Calculated properties

Crystal & Space group & Case & Functional & CBM effective mass [mₑ] \\
\hline
Zn2HfGeO6 & R3 & - & mBJ & 0.40 \\
CsKClI & P4/mmm, No. 123 & at 1 GPa & PBEsol & 0.39 \\